First-principles data

Compound; Symmetry; Case; Functional; Remark; Result
P-4m2 phase of GaAlAs2 with carbon substituted for 3.12% of its aluminum atoms (3.4×10²⁰ dopants per cm³); -; neutral dopants arranged periodically in an ordered alloy, fixed undoped r2SCAN cell, without spin-orbit interaction; LAK on r2SCAN geometries; not checked against measurements; "theoretical VBM-referenced mean energy of the in-gap impurity band (IB) for majority spin 1.21 eV; theoretical lower edge of the spin-up (majority) impurity band in the bandgap relative to EV 0.86 eV; theoretical energy above Ev of the top of the majority-spin impurity band in the band gap 1.31 eV; electron occupancy of the in-gap impurity band in the majority-spin channel 92 %; C-projected weight of the in-gap impurity band (majority spin) 21 %; projection of the spin-up (majority) in-gap impurity band onto the atoms adjacent to C 38 %"
4H-SiC; P63mc; vacant Si site paired with Sc on the Si site, both defects at cubic (k) sites of the Si sublattice, net magnetic moment 2 μB at q = -1 and 3 μB at q = -2, not the lowest-energy form but a metastable one at q = -2; r2SCAN meta-GGA; "the same atoms are lower as another defect; the spin is unsure; a lower electronic state was found; the pair isn't bound at some charges; such energies were too low in their lab check"; "vertical photoionization energy for electron emission from charge state -2 1.49 eV; vertical photoluminescence energy for hole capture at charge -2 1.12 eV"
N1 Ti1; Fm-3m; cleavage along a (100) plane decorated with O interstitials, 1 O per 4 primitive 2D cells (2.79 nm⁻²), neutral cell, cleavage plane between layers 2.12 Å apart, both faces expose Ti and N; r2SCAN meta-GGA; -; cohesive stress at a rigid separation of 2.2 Å 2.97 GPa
wurtzite GaN; P63mc; native Ga interstitial paired with B on the Ga site, charge 0, spin 1/2, about Cs symmetry, nucleus: N with 1 B at 1.32 Å and 2 Ga at 1.88 Å, with the most spin; HSE06 hybrid DFT; the sign means little, as η is near 1; "quadrupolar coupling constant CQ for nitrogen-14 -3.09 MHz; nuclear quadrupole coupling asymmetry η 0.96"